Formula, Case, Method, Remark, Initial-state O 1s core-level shift (CLS) from the mean O binding energy in the defect-free film [eV], Initial-state O 1s core-level shift (CLS) from the same atom's binding energy in the pristine structure [eV]
amorphous InGaZnO4 generated with a cooling rate of 3 K/ps, "O atom (bonded to 3 In and 1 Zn; 3.47 Å from the defect) at interstitial H (charge +1; as a hydroxyl; nearest metals Zn at 2.5 Å, In at 2.6 Å, Ga at 2.9 Å, Zn at 2.9 Å and Zn at 3.1 Å)", r²SCAN, "not checked against measurements; a learned potential made the glass; includes a lasting rearrangement of the glass; without the cell's charged background, about 0.2 eV higher per unit of positive charge; with the core hole its sign may differ", -0.33, 0.00